1. layered hexagonal Al0.67Sc0.33N co-doped with 2.08 cat% Ca and 2.08 cat% Ti, held flat, relaxed lattice parameters and positions (zero stress), one Al30Sc16TiCaN48 SQS, no configurational averaging: r2SCAN+rVV10 effective coordination number of Ti 4.8, mean bond length of titanium atoms 2.000 Å, effective coordination number of N 4.5, mean bond length of nitrogen atoms 2.021 Å